Simulation summary

a free-standing (001) film of 6 cation layers cut from polar orthorhombic (Pca21) HfO2, polar axis c, with 2 HCl taken up on each face per 26 Å² cell, faces named by its polarization as cut
functional: r²SCAN+rVV10
remark: not checked against measurements; the film left that phase as it relaxed, and what it became depends on the search
slab energy in excess of the bulk crystal and free HCl at 0 K, divided by the total area of both surfaces: -0.071 J/m^2
E − E_ref (ref.: bulk monoclinic P21/c with isolated HCl at 0 K): 25.5 meV per cation

unsupported 6-cation-layer (001) slab cleaved from ferroelectric o-Hf₀.₅Zr₀.₅O₂ (Pca21), polar axis ∥ c, alternating Hf/Zr planes, 2 HF added per face per 26 Å², +/− faces from as-cut P
functional: LDA on r²SCAN+rVV10 geometries
remark: not checked against measurements; the film left that phase as it relaxed, and what it became depends on the search
slab energy in excess of the bulk crystal and free HF at 0 K, divided by the total area of both surfaces: -1.293 J/m^2
E − E_ref (ref.: bulk monoclinic P21/c with isolated HF at 0 K): -311.7 meV per cation